DFT results

Al2SiS [I-42d, No. 122] was studied in PET-OMat-S (machine-learned potential), where its volume equals 22.0 Å³ per atom.
Pd2CuSn [Fm-3m, No. 225] was studied in WC, where its density of states within about 0.4 eV of the Fermi level equals 0.411 states/eV per atom.
Within r²SCAN, a neutral oxygen monovacancy (site 4 of 8) in ordered Mg0.125Zn0.875O [R3m, No. 160] (48-atom cell, from the pure elements) is found to have a formation energy of 4.11 eV.
Within GGA-PBEsol, the (001) surface of Sc3Hf2N4 [C2/m] (13.4 Å film) is found to have a density of states within about 0.2 eV of the Fermi level of 0.472 states/eV per atom.
Cr2AlC MAX phase was studied in LDA, where its density of states within about 0.4 eV of the Fermi level equals 0.869 states/eV per atom.
Within r2SCAN-L, substitutional ruthenium on the hafnium site in cotunnite HfO2 [Pnma, No. 62] (1 in 8) is found to have a net spin moment of the cell of 2 μB and a largest spin moment on one atom of 1.530 μB.
BaAgSi [P213, No. 198] was studied in PET-MAD-S 1.6 (machine-learned potential), where its formation energy equals -0.38 eV per atom.
Within LDA, the BaAu2SnSb(100) surface [I-4m2, No. 119] (4.7 Å film) is found to have a density of states within about 0.2 eV of the Fermi level of 0.661 states/eV per atom.
Substitutional nitrogen on the oxygen site (next to 1 Nb) in ZrNbO4F [P2221, No. 17] (1 in 16) was studied in r2SCAN+D3(BJ)-ATM, where its net spin moment of the cell equals 1 μB and its largest spin moment on one atom equals 0.650 μB.
Within GGA-PBEsol, the (010) surface of SrInSn4 [Immm] (7.0 Å film) is found to have a work function of 3.92 eV.
the Ti2RuB2(100) surface [P4/mbm, No. 127] (8.7 Å film) was studied in mBEEF, where its density of states within about 0.2 eV of the Fermi level equals 0.681 states/eV per atom.
CoPtF6 [P-31c, No. 163] was studied in AM05, where its bulk modulus equals 72 GPa.
Within GGA-PBEsol, the WC-type ZrSe(11-20) surface (15.9 Å film) is found to have a density of states within about 0.2 eV of the Fermi level of 0.624 states/eV per atom.
TaNi2Si2 [Fmmm, No. 69] was studied in LDA, where its density of states within about 0.4 eV of the Fermi level equals 0.498 states/eV per atom.
ordered Rb2Se0.5Te0.5 [R-3m, No. 166] was studied in TM, where its calculated band gap equals 1.67 eV.
Within WC, a neutral tellurium antisite on the tin site (next to 1 Se and 5 Te) in Sn2Ge5Se3Te4 [P1, No. 1] (28-atom cell, from the pure elements) (remark: doubtful: it includes the strain energy of another functional's geometry) is found to have a formation energy of 0.92 eV.
Within r²SCAN, substitutional lanthanum on the strontium site in Sr3MoO6 [R-3, No. 148] (1 in 12) is found to have a substitution energy of -1.07 eV.
Within PBEsol+DMFT, the Ti6CSb2(111) surface [Fm-3m, No. 225] (4.8 Å film) is found to have a largest lasting moment of a d shell in the paramagnet of 0.286 μB, a largest instantaneous moment of a d shell of 1.668 μB and a mass enhancement of the quasiparticles of 1.291.
Ni2Si [P4/nmm, No. 129] was studied in HSE03, where its calculated band gap equals 0.00 eV. As measured, Ni2Si (Pnma) has a band gap of 0 eV (metallic, no gap).
ordered Cs0.4Li0.6I [C2/m, No. 12] was studied in r²SCAN, where its calculated band gap equals 4.57 eV.
A (11-20)-oriented surface of pilsenite (Bi4Te3) [R-3m, No. 166] (11.2 Å film) was studied in LDA, where its work function equals 4.56 eV.
Within N12, Cu4As [I4/m, No. 87] is found to have a lowest optical phonon at the zone centre (negative if imaginary) of 109.8 cm⁻¹.
Within LDA, D022 TaAl3 [I4/mmm, No. 139] is found to have a density of states within about 0.4 eV of the Fermi level of 0.186 states/eV per atom.
Within B1WC, La6Ni2In2SbS13 [P3, No. 143] (remark: not the ground state; doubtful) is found to have a calculated widest gap near the Fermi level of 0.643 eV.